DFT results

According to scalar-relativistic r²SCAN, an isolated pair of neutral Na atoms (lowest electronic state found, spin-unrestricted) has a 2M_S at R = 0.9 Å of 0.00, a 2M_S at R = 1 Å of 0.00, a 2M_S at R = 1.1 Å of 0.00, a 2M_S at R = 1.2 Å of 0.00, a 2M_S at R = 1.3 Å of 0.00 and a 2M_S at R = 1.4 Å of 0.00.
At the PBE0-D3(BJ)//ωB97X-D3(BJ) level, the gas-phase electron-impact dissociative ionization SbO2Cl + e⁻ → O⁺ + SbOCl + 2e⁻ (remark: not checked against measurements) shows a 0 K thermochemical threshold energy of 15.92 eV.
At the r²SCAN+rVV10 level, 1T-SnS2 monolayer, free-standing, with one top-side S point vacancy and one Fe atom (remark: not checked against measurements) shows an Eb(top→bottom) through the sheet, referenced to the landing site of 1.16 eV, a through-layer migration barrier for an atom landing on the lower face, relative to its landing site of 2.18 eV and an energy barrier for passing through the monolayer from its lowest-energy site of 2.35 eV.
According to RPBE//rev-vdW-DF2, Mo(H2O)N_ads → MoN_ads + H2O_ads on Mo2N(001) (β phase, Mo/N surface termination) (remark: this method puts whole depositions too far uphill) has an energy change of the surface reaction, each species adsorbed on its own of 0.41 eV.
At the DFT-r2SCAN level, a nitrogen-on-oxygen substitution in ferroelectric lithium niobate shows a Bader charge of the N atom in charge state +5 of 0.52 e, a Bader charge of the N atom in charge state +4 of 0.12 e and a Bader charge of the N atom in charge state -1 of -1.48 e.
According to r²SCAN+rVV10 on rescaled r²SCAN geometries, P trapped at a vacancy of Ti in TiAl [P4/mmm] (P next to 7 Ti and 5 Al, one Al atom moved from its own site to a site of Ti, including the vacancy's formation, P taken from PH3 with release of H2, removed Ti referred to the pure element) (remark: not checked against measurements; run without spin, though r2SCAN would give the crystal moments) has an E_sol (no ZPE) of -0.56 eV and a solution energy E_sol with r²SCAN ZPE of -0.76 eV.
At the ωB97X-D3(BJ) level, gaseous HCN (name: hydrogen cyanide) shows a total Hirshfeld charge of the CH moiety of 0.21 e and a Hirshfeld charge on N of -0.21 e.
According to r²SCAN+rVV10, single Sn atom on unsupported 1H-phase MoTe2 monolayer with one substitutional O at an upper-face Te site (adsorbed from below) (remark: this method missed its lab check) has a signed height from the midplane of the layer, positive above of -4.53 Å.